First-principles data

- NbSi$_{7}$C$_{8}$ (P3m1): DFT-r2SCAN reflectance at 589 nm 25.62 %, refractive index at 589 nm 3.038, extinction coefficient at 589 nm 0.181, refractive index at 193 nm 3.471, extinction coefficient at 193 nm 1.226
- ScGe$_{3}$ (P6$_{3}$/mmc): DFT-r2SCAN volume 18.4 Å³/atom
- CoPtNi$_{2}$ (P4/mmm): EAM (force field) volume 11.6 Å³/atom
- N (Cmcm), at 1.5 GPa: HSE06+D3 lattice constant a 4.417 Å, lattice constant b 5.727 Å, lattice constant c 5.480 Å, density 1.342 g/cm³, mean distance to the nearest neighbour 1.102 Å, shortest distance from N to its first shell of neighbours 1.102 Å [experimental value: N2 (α, cubic, Pa-3) at ambient pressure: density = 1.02 g/cm³ (X-ray)]
- tin ditelluride (SnTe$_{2}$) (I4/mcm): LDA+SOC computed band gap 0.00 eV
- OsCo$_{5}$Ga$_{6}$ (Immm): DFT-r2SCAN volume 12.0 Å³/atom
- V$_{2}$RhPd (P4/mmm): PET-OMat-S (machine-learned potential) lowest optical phonon at the zone centre (negative if imaginary) 99.28 cm⁻¹
- Be$_{2}$F$_{3}$I (Cm), +1% [010] uniaxial strain: HSE06+D3 computed smallest direct gap 6.072 eV, energy relative to the unstrained cell 0.546 meV/atom, uniaxial stress, positive in tension 1.027 GPa
- Mn$_{5}$Pt$_{4}$Au (P4/mmm): PET-OMat-S (machine-learned potential) (remark: not the ground state) volume 15.3 Å³/atom
- LaPtSn (F$\bar{4}$3m): DFT-PBEsol density of states within about 0.2 eV of the Fermi level 1.851 states/eV per atom, mean Fermi velocity 1.728 10⁵ m/s
- ordered Cu$_{2}$NiSi$_{0.5}$Ge$_{0.5}$O$_{5}$ (Cm): DFT-r2SCAN largest spin moment on one atom 1.696 μB
- Rb$_{3}$ErV$_{2}$O$_{8}$ (P$\bar{3}$m1), (11$\bar{2}$0) biaxial strain, ε = -1.2%: DFT-PBEsol (remark: not the ground state) volume 16.8 Å³/atom